{"compound": "2H-niobium diselenide", "method": "optB86b-vdW", "density ρ [g/cm^3]": 6.45, "energy relative to the most stable decomposition products [meV per atom]": -35, "electronic DOS g(EF) [per eV per atom]": 0.95, "lab value": "density 6.28 g/cm³"}
{"compound": "CrIr", "space_group": "Pmma", "method": "DFT-PBE", "density ρ [g/cm^3]": 15.50, "energy relative to the most stable decomposition products [meV per atom]": -81, "cohesive energy (E_coh) [eV/atom]": 5.96, "electronic DOS g(EF) [per eV per atom]": 0.88}